Calculated properties

DFT-r2SCAN predicts that Sn2Ni3Sb2 in C2/m, No. 12 (remark: doubtful: it includes the strain energy of another functional's geometry) has a formation energy from the elements of -0.1 eV per atom.
DFT-HSE06 gives a (100) film of SnO2 (about 12 Å thick, with S for the outermost O) a theoretical lowest direct bandgap of 0.685 eV.
DFT-PBEsol predicts that a neutral Y vacancy (site 2 of 2) in Y2TaNbO8 in C2 (24-atom cell) has an average outward breathing displacement of the defect's nearest neighbours of 0.144 angstrom and a maximum host-atom displacement of 0.297 angstrom.
DFT-PBE gives the (11-20) surface of YAlO3 in R-3c (5.3 Å film) an average nearest-neighbor distance of 1.927 angstrom, a slab thickness between the outermost nuclei of 4.485 angstrom and a shortest interatomic distance d_min of 1.814 angstrom.
revPBE predicts that NiPt2Fe in R3m, No. 160 has a net spin moment of 1.0 μ_B/atom.
DFT-r2SCAN gives SnPbSe2 in Pmm2, No. 25 an average volume per atom of 29 Å³ per atom.
DFT-HSE06 predicts that In2Ga2Se3Te in P3m1 has a theoretical largest energy gap near the Fermi level of 0.557 eV and a theoretical energy gap between occupied and unoccupied states of 0.557 eV.
EAM (force field) predicts that the (110) facet of Fe (iron) in Fm-3m, No. 225 (8.4 Å film) has a surface energy of 2.4 J m-2. Measurements on Fe (δ, Im-3m) find a mean surface energy of 2.08 J/m² (solid at melting point).
DFT-PBE gives the (100) facet of Zr2CsAs2 in I4/mmm, No. 139 (4.5 Å film) a mean density of states in a window of roughly ±0.2 eV centred on EF of 1.246 states/eV per atom.
DFT-PBE gives the (10-10) surface of Cu2Al3 in P-3m1 (14.4 Å film) a mean density of states in a window of roughly ±0.2 eV centred on EF of 0.331 states/eV per atom.
DFT-PBE gives a neutral missing W atom in a sheet of WS2 (tungsten disulfide) (36-atom cell, W-rich) (remark: doubtful: it includes the strain energy of another functional's geometry) an E_form of 6.7 eV.
DFT-PBE predicts that the (110) facet of CuNiCo in I4mm, No. 107 (3.5 Å film) has a surface energy of 2.0 J m-2.
DFT-PBEsol gives TlCu2Te2 in I4/mmm, No. 139 a mean density of states in a window of roughly ±0.4 eV centred on EF of 0.345 states/eV per atom.
DFT-r2SCAN gives SnSi in Cmc2_1, No. 36 an average volume per atom of 27 Å³ per atom.
HSE03 gives an isolated sheet of Tl2O (thallium(I) oxide) in R-3m, No. 166 (2 layers) an electron affinity χ of 3.8 eV.
PBE+D3(BJ) gives HfNbS4 in P2/m a bulk modulus K of 46 GPa.